Computed values

Within rev-vdW-DF2, N2O [Pnma] is found to have a density ρ of 1.52 g/cm^3 and an energy above the convex hull of competing phases of 190 meV atom⁻¹. In the lab, N2O (solid, Pa-3) shows a density of 1.605 g/cm³ (78 K).

Within r²SCAN+rVV10, CdIn$_2$SnP$_4$ [I$\bar{4}$2m] is found to have a density ρ of 4.79 g/cm^3, an energy above the convex hull of competing phases of 0 meV atom⁻¹ and a cohesive energy per atom of 3.29 eV/atom.